Computed values

With PBE0, we obtain for PbLuAgF6 (P-3) a theoretical minimum direct energy gap of 6.18 eV, a theoretical band gap including spin-orbit coupling of 5.83 eV, a ρ of 7.98 g/cm3 and an E_hull (compound itself excluded from the hull) of 6 meV/atom.